Calculated properties

PBEsol gives HfSi2 (Cmcm) (C49 (axes c < a < b), relaxed uniaxial tension in the [100] direction) (remark: not checked against measurements; in r2SCAN an instability sets in before the peak) an engineering strain at the peak of the tensile stress–strain curve of 20 %.
DD-r2SCAN + one-dimensional multiphonon theory with HSE06 coupling gives the vacancy-H pair (V_Zn–H_i) in wurtzite ZnO (spin-polarized, total moment 1 μB at charge state 0 and 0 μB at charge state -1) (remark: the carrier changes its orbital on the way; from an extrapolated curve; near or past the s-wave limit, so it only shows fast capture; such values missed their lab check badly, and real capture can be far faster) a direct multiphonon hole capture cross-section at 300 K, charge state -1 of 2.8e-13 cm².
harmonic transition-state theory on rev-vdW-DF2 predicts that CH2CHCH2(ads) → CH2CHCH(ads) + H(ads) on the Rh(100) surface (remark: this method missed its lab check on barriers) has a log10 of the rate constant of the forward reaction in s⁻¹ at 200 °C of 10.2, a log10 of the rate constant of the forward reaction in s⁻¹ at 300 °C of 10.6, a log10 of the rate constant of the forward reaction in s⁻¹ at 400 °C of 10.9 and a log10 of the reverse reaction rate per site in s⁻¹ at unit coverages and 300 °C of 8.6.
HSE06 on r2SCAN geometries gives AlSb (F-43m) at 6.25% O occupancy of the Sb site (1.1×10²¹ O atoms per cm³) (periodic charge-neutral dopants, lattice of the undoped crystal from vdW-corrected r2SCAN (rVV10), site point group 3m, no spin-orbit coupling) (remark: not checked against measurements) a calculated mean energy of the lowest majority-channel dopant-induced gap band relative to the valence-band maximum of 0.46 eV, a calculated lowest majority-spin in-gap impurity band, lower edge relative to the valence band maximum of 0.11 eV, a calculated top of the lowest majority-spin impurity-derived gap band above Ev of 0.55 eV, a degree of filling of the lowest majority-spin impurity band in the forbidden gap of 100 %, an O site-projected fraction of the lowest majority-channel impurity band in the gap of 7 % and an oxygen-neighbour weight of the lowest majority-spin impurity band in the gap of 27 %.
rev-vdW-DF2 gives an ordered monolayer of the carboxylic acid C5H10O2 (R-COOH → RCOO* + H*, R = butyl, H* on a surface anion) on bare monoclinic ZrO2(001) substrate (molecular coverage 2.48 nm⁻², 2 per periodic cell) (remark: includes a rearrangement of the surface) a total number of gauche linkages in the tails of 0 per cell, an average number of bonds between adsorbate and surface, Nb of 2 per molecule and an average distance from the adsorbate's O to the surface Zr atoms it is bonded to of 2.20 angstrom.
binary-encounter-Bethe (BEB) theory on G0W0 levels//ωB97X-D3(BJ) predicts that gaseous TiCl3(hfac) (name: trichloro(hexafluoroacetylacetonato)titanium) (remark: not checked against measurements) has a peak electron-impact TICS of 30.3 Å² and an energy of the electron-impact ionisation cross-section maximum of 92 eV.
r2SCAN+rVV10 gives SiH2(NEt2)2 adsorbed on fluorinated β-Ga2O3(010), with 2.9 terminal F and 8.7 bridging F per nm² (coverage 0.49 per nm², intact) (remark: the surface is metastable, as it has a lower form) a shortest N-Ga bond length between adsorbate and surface of 2.03 angstrom, a shortest Si-F bond length between adsorbate and surface of 1.78 angstrom, a maximum adsorption-induced Si–N bond length change of 0.209 angstrom, a maximum adsorption-induced C–N bond length change of 0.064 angstrom and a maximum adsorption-induced Si–H bond length change of -0.021 angstrom.
DD-PBE0 on HSE06 geometries gives the H-H pair (H_i–H_i) in zircon (ZrSiO4) (charge -1, spin 1/2, about C1 symmetry, nucleus: Zr with 8 O at 2.19 to 2.33 Å and 1 H at 2.31 Å, with the most spin) (remark: this charge is never the stable one) a Voronoi spin population of the atom of 0.595 electrons.
DD-PBE0 on HSE06 geometries predicts that the Au-Fe pair (Au_Si–Fe_i) in diamond cubic Si (Fd-3m) (charge +1, spin 1, about Cs symmetry, nucleus: Au with 4 Si at 2.33 to 2.49 Å and 1 Fe at 2.59 Å, part of the defect, 2.59 Å from the atom with the most spin) (remark: may be spin-contaminated) has a Voronoi spin population of the atom of -0.125 electrons.
DD-PBE0 on HSE06 geometries gives the Sc-vacancy pair (ScAl–VAl) in w-AlN (charge -2, spin 1/2, about C1 symmetry, nucleus: Al with 4 N at 1.86 to 1.89 Å, 1.89 Å from the atom with the most spin) a ²⁷Al quadrupolar coupling constant of -4.52 MHz and a Voronoi spin population of the atom of 0.003 electrons.
r2SCAN predicts that diffusion of the interstitial C along the coincidence interface of IrAl(110) with O-terminated α-quartz SiO2(0001) (matched at 10:6 surface cells, rotated by 0°, SiO2 strained by 1.4% and -0.6%) (remark: this method missed its lab check; an idealized interface) has a point-defect segregation energy from bulk IrAl (negative if exothermic) of -4.98 eV.
HSE06 on r2SCAN geometries gives C_i at the 90° Shockley partial in C (Fd-3m) (Burgers vector 1/6⟨112⟩, line along ⟨110⟩, glide plane (111), core structure: glide set, with the double-period reconstruction, one defect per 10.1 Å of line) (remark: the same calculation in r2SCAN missed its lab check in Si) a defect–dislocation binding energy for q = 0, positive for attraction of 7.30 eV, a defect–dislocation binding energy for q = +1, positive for attraction of 7.54 eV and a defect–dislocation binding energy for q = -1, positive for attraction of 8.21 eV.
B3LYP-D4/C-PCM with no outer waters predicts that Ti(C2O4)2(OH)(H2O)⁻ (aq) (distorted octahedral, singlet, ligand bound by 4 carboxyl O; ligand, in any protonation state: oxalate) has a smallest bond length r(Ti–O) to a ligand carboxyl group of 1.954 angstrom, a d_max(Ti–O_carboxyl) of 2.019 angstrom, a Ti–O(hydroxide) bond distance of 1.791 angstrom and a d(Ti–OH2) of 2.105 angstrom.
RPBE+D4 predicts that diffusion of hydrogen in bulk copper (remark: the same calculation in r2SCAN missed its lab check) has a migration barrier of interstitial H of 0.44 eV.
HSE06 ΔSCF on r2SCAN+rVV10 geometries predicts that a surface N atom (bonded to 2 Si, and to W of the adsorbate; 0.2 Å below the adsorbate-free surface's top heavy atom; one of 3 alike) beside intact adsorbed W(NtBu)2(NMe2)2 on bare β-Si3N4(0001) (coverage 0.67 per nm²) (remark: its lab check passed, but had no case like this; the surface is metastable, as it has a lower form; partly dissociated, with a bond stretched by over 18%) has an EB(N 1s) (adsorbate-free surface E_vac = 0, calibrated to one experimental line) of 401.89 eV and a N 1s core-level shift with respect to the substrate line of -0.77 eV.
RPBE gives a single Sb adatom on Zr(0001) (remark: the same calculation in r2SCAN+rVV10 missed its lab check on barriers; the program warned about an electronic state; the slab's magnetism may be an artefact) a hopping diffusion barrier E_hop along the lowest-barrier direction of 0.074 eV.